Calculated properties

bare Ru(0001), surface Ru atom (bonded to 9 Ru, and to Zn of the adsorbate; level with the adsorbate-free surface's top heavy atom; one of 3 alike) beside reacted ZnMe2 (split into CH3Zn (on Ru) and CH3 (on Ru)), coverage 0.99 per nm² by r2SCAN on r2SCAN+rVV10 geometries (remark: other products may be lower) -> Bader charge of Ru (ground state) -0.11 e, Bader charge of Ru (with the core hole, counting its charge) -0.38 e